DFT results

compound & case & functional & remark & initial-state Zn 1s binding-energy shift (relative to its element's mean in the defect-free film) [eV] & initial-state Zn 1s binding-energy shift (relative to the same atom without the defect) [eV] \\
\hline
non-crystalline In–Ga–Zn oxide with [In]:[Ga]:[Zn] = 5:1:6 & Zn atom (bonded to 4 O; 3.86 Å from the defect) at interstitial H (charge -1; as H on metal; nearest metals Zn at 1.7 Å, Zn at 1.7 Å, Zn at 1.8 Å, In at 2.9 Å and Zn at 3.3 Å) & r2SCAN & not checked against measurements; a learned potential made the glass; usually not the lowest form at this charge; includes a lasting rearrangement of the glass; without the cell's charged background, about 0.2 eV higher per unit of positive charge; with the core hole its sign may differ & -0.05 & 0.01 \\
amorphous In-Ga-Zn oxide (In:Ga:Zn = 1:2:1) & Zn atom (neighbours O at 1.92, 1.94 and 2.01 Å; H at 1.67 Å; nearest metal Zn at 2.98 Å; 1.67 Å from the defect) at interstitial H (charge -1; as H on metal; nearest metals Zn at 1.7 Å, Ga at 1.9 Å, Zn at 2.6 Å, Ga at 2.9 Å and In at 3.0 Å) & r2SCAN & not checked against measurements; a learned potential made the glass; usually not the lowest form at this charge; includes a lasting rearrangement of the glass; without the cell's charged background, about 0.2 eV higher per unit of positive charge; with the core hole its sign may differ & 0.08 & 0.10 \\
amorphous In-Zn oxide (In:Zn = 1:5) & Zn atom (bonded to 4 O; 3.66 Å from the defect) at an O vacancy holding one H (charge +1; as H on metal; the missing O was bonded to 4 Zn; nearest metals Zn at 2.0 Å, Zn at 2.1 Å, Zn at 2.2 Å, Zn at 2.6 Å and Zn at 3.6 Å) & r2SCAN & not checked against measurements; a learned potential made the glass; includes a lasting rearrangement of the glass; without the cell's charged background, about 0.2 eV higher per unit of positive charge; with the core hole its sign may differ & 0.00 & 0.12 \\
non-crystalline In–Ga–Zn oxide with [In]:[Ga]:[Zn] = 1:1:2 & Zn atom (neighbours O at 1.93, 2.02, 2.02 and 2.03 Å; nearest metal Zn at 2.93 Å; 3.92 Å from the defect) at interstitial H (charge +1; as a hydroxyl; nearest metals Zn at 2.3 Å, In at 2.5 Å, Zn at 2.6 Å, In at 2.7 Å and Zn at 3.2 Å) & r2SCAN & not checked against measurements; a learned potential made the glass; without the cell's charged background, about 0.2 eV higher per unit of positive charge; with the core hole its sign may differ & -0.10 & -0.57 \\
amorphous In-Ga-Zn oxide (In:Ga:Zn = 4:2:3) & Zn atom (neighbours O at 1.85, 1.90 and 1.95 Å; nearest metal Zn at 3.03 Å; 2.69 Å from the defect) at an O vacancy (charge +2; the missing O was bonded to 2 In, 1 Ga and 1 Zn; nearest metals Ga at 2.1 Å, In at 2.4 Å, In at 2.5 Å, Zn at 2.7 Å and In at 3.0 Å) & r2SCAN & not checked against measurements; a learned potential made the glass; without the cell's charged background, about 0.2 eV higher per unit of positive charge; with the core hole its sign may differ & 0.57 & 0.62 \\
non-crystalline In–Ga–Zn oxide with [In]:[Ga]:[Zn] = 1:3:2 & Zn atom (bonded to 4 O; 3.90 Å from the defect) at an O vacancy (charge +2; the missing O was bonded to 1 In, 1 Ga and 2 Zn; nearest metals In at 2.4 Å, Zn at 2.5 Å, Zn at 2.8 Å, Ga at 3.0 Å and Ga at 3.3 Å) & r2SCAN & not checked against measurements; a learned potential made the glass; without the cell's charged background, about 0.2 eV higher per unit of positive charge; with the core hole its sign may differ & 0.01 & 0.23 \\
amorphous In-Ga-Zn oxide (In:Ga:Zn = 5:1:3) & Zn atom (neighbours O at 1.93, 1.97, 2.01 and 2.02 Å; nearest metal In at 3.05 Å; 2.17 Å from the defect) at interstitial H (charge +1; as a hydroxyl; nearest metals Zn at 2.2 Å, Ga at 2.5 Å, In at 2.7 Å, In at 2.7 Å and In at 2.7 Å) & r2SCAN & not checked against measurements; a learned potential made the glass; the structure isn't a minimum in HSE06; without the cell's charged background, about 0.2 eV higher per unit of positive charge; with the core hole its sign may differ & 0.23 & 0.50 \\
non-crystalline In–Ga–Zn oxide with [In]:[Ga]:[Zn] = 1:1:4 & Zn atom (bonded to 5 O; 3.71 Å from the defect) at an O vacancy (charge 0; the missing O was bonded to 2 Ga and 1 Zn; nearest metals Ga at 1.4 Å, Ga at 1.6 Å, Zn at 1.7 Å, Ga at 3.1 Å and Ga at 3.5 Å) & r2SCAN & not checked against measurements; a learned potential made the glass; with the core hole its sign may differ & 0.00 & -0.09 \\
low-density non-crystalline InGaZnO$_4$ (mass density 5.24 g/cm³) & Zn atom (neighbours O at 1.91, 2.00 and 2.14 Å; H at 1.81 Å; nearest metal Ga at 2.83 Å; 1.81 Å from the defect) at an O vacancy holding one H (charge +1; as H on metal; the missing O was bonded to 1 In, 1 Ga and 1 Zn; nearest metals Zn at 1.9 Å, In at 2.2 Å, Zn at 2.7 Å, Ga at 2.9 Å and In at 3.2 Å) & r2SCAN & not checked against measurements; a learned potential made the glass; without the cell's charged background, about 0.2 eV higher per unit of positive charge; with the core hole its sign may differ & 1.09 & 0.58 \\
a-GaZnO (Ga:Zn = 1:5) & Zn atom (bonded to 4 O; 3.64 Å from the defect) at interstitial H (charge -1; as H on metal; nearest metals Zn at 1.6 Å, Zn at 1.7 Å, Zn at 3.2 Å, Zn at 3.2 Å and Zn at 3.2 Å) & r2SCAN & not checked against measurements; a learned potential made the glass; usually not the lowest form at this charge; without the cell's charged background, about 0.2 eV higher per unit of positive charge; with the core hole its sign may differ & -0.23 & -0.36 \\
a-InZnO (In:Zn = 1:2) & Zn atom (bonded to 5 O; 2.86 Å from the defect) at an O vacancy (charge 0; the missing O was bonded to 4 In; nearest metals In at 1.7 Å, In at 1.8 Å, In at 2.5 Å, Zn at 2.9 Å and In at 2.9 Å) & r2SCAN & not checked against measurements; a learned potential made the glass; includes a lasting rearrangement of the glass; with the core hole its sign may differ & -0.05 & 0.08 \\
amorphous In-Zn oxide (In:Zn = 1:1) & Zn atom (bonded to 5 O; to 4 O without the defect; 2.78 Å from the defect) at interstitial H (charge +1; as a hydroxyl; nearest metals In at 2.5 Å, In at 2.7 Å, In at 2.7 Å, Zn at 2.8 Å and Zn at 2.9 Å) & r2SCAN & not checked against measurements; a learned potential made the glass; includes a lasting rearrangement of the glass; without the cell's charged background, about 0.2 eV higher per unit of positive charge; with the core hole its sign may differ & -0.26 & -0.08 \\